DFT results

| crystal | symmetry | case | method | remark | result |
|---|---|---|---|---|---|
| H₃O⁺-promoted Si–N hydrolysis of the hydrogen-rich nitride or polysilazane cluster model SiH(NH₂)₂-NHSiH₃ in water | - | 3 further explicit waters, etchant at 1 mol/L, associative path | ωB97M-V/C-PCM//B3LYP-D4 | this method missed its lab check; in ωB97M-V/SMD it lies below a neighboring minimum, so is no barrier from that side | Gibbs energy of the second transition state relative to the separated reactants (H transfer, 25 °C) -19.9 kJ/mol; Gibbs energy of the third transition state relative to the separated reactants (2 H transfers, 25 °C) -11.2 kJ/mol |
| Ca₅Ir | Pnma | r2SCAN structure, axes c < a < b | r2SCAN + SOC | - | mean Fermi velocity 3.45 ×10⁵ m/s |
| reaction AlCl₃(OH₂)(g) + e⁻ → AlCl₂(OH₂)(g) + Cl⁻(g) | - | - | B2GP-PLYP-D3(BJ)//ωB97X-D3(BJ) | not checked against measurements | thermochemical threshold energy at 0 K 1.70 eV |
| freestanding ZrO₂ membrane with (110) faces and 8 cation layers, derived from the polar oIII polymorph (Pca2_1) | - | polar axis c, with 3 × (O replaced by 2 F) on each face per 37 Å² cell | r2SCAN+rVV10 | not checked against measurements; it may have no barrier to the lower form; only metastable | effective coordination number in cation layer 7 (counted from the face with the higher vacuum level) 6.5; effective coordination number in cation layer 8 (counted from the face with the higher vacuum level) 6.1 |
| Cu | Fm-3m | W-F pair (W on Cu's site and F on Cu's site), 108-site supercell | r²SCAN | - | W-F distance (in the most stable configuration found) 2.07 Å |
| a free-standing (110) film of 8 cation layers cut from cubic (Fm-3m) HfO2 | - | with 3 H2O taken up on each face per 36 Å² cell | r2SCAN on r2SCAN+rVV10 geometries | not checked against measurements; the film left that phase as it relaxed, and what it became depends on the search; some molecules are loosely bound and turn easily; sensitive to the arrangement of H | magnitude of the difference between its faces' vacuum levels 1.43 eV |
| solid GaF₃ | R-3c | etch reaction GaF3(s) + CH3OH(g) → GaF2(OCH3)(g) + HF(g) | HSE06-D3(BJ)//r2SCAN+rVV10 | only r2SCAN+rVV10 has a lab check's verdict | overall reaction energy per atom removed 2.73 eV |
| Ru solute atom at the [1-10]-axis Σ11 symmetric tilt CSL boundary on the (113) plane of fcc Rh | - | one solute atom per 0.84 nm² | r²SCAN | this method missed its lab check | segregation energy from a substitutional site in bulk Rh (negative if bound) (most stable site) -0.01 eV |